First-principles data

With r2SCAN+U, we obtain for cubic KU₂O₆ (potassium uranium oxide) (F4̄3m, cubic) a J_s of 0.077 T. Calculations on tetragonal La₄YSe₅ (lanthanum yttrium selenide) (I4/m, tetragonal) with r2SCAN+rVV10 yield an occupation n_5d per La atom of 2.2, an occupation n_4f per La atom of 0.2, an occupied La 4f band centre relative to E_F of -2.26 eV, an occupation n_4d per Y atom of 2.0, an occupation n_4p per Se atom of 4.5 and an occupied Se 4p band centre relative to E_F of -4.60 eV. With r²SCAN, we obtain for monoclinic intermetallic SrLaPd₂ (P2₁/m, monoclinic) an elastic stiffness C46 of 2.4 GPa. With r²SCAN, we obtain for monoclinic Sc₆P₅Se (C2/m, monoclinic) a volume of 19.0 Å³/atom. With r²SCAN, we obtain for ThPt (Cmcm) an elastic stiffness C11 of 179 GPa, an elastic stiffness C12 of 92.9 GPa, an elastic stiffness C13 of 125 GPa, an elastic stiffness C22 of 165 GPa, an elastic stiffness C23 of 108 GPa and an elastic stiffness C33 of 181 GPa. With r2SCAN+U, we obtain for Ag2FeGaO4 (P-3m1) an average iron spin moment with its induced spin polarisation included of 5 μ_B. With r²SCAN, we obtain for NiAs-type PtSn a spectral width of the hyperbolic regime of 0.37 eV and a mean imaginary part of the interband dielectric function from 800 to 2500 nm of 14. Calculations on Mg2Ta2Ir3 (R-3m) with r²SCAN yield an interband ε_2 at 3 eV of 15 and an interband ε_2 at 5 eV of 11.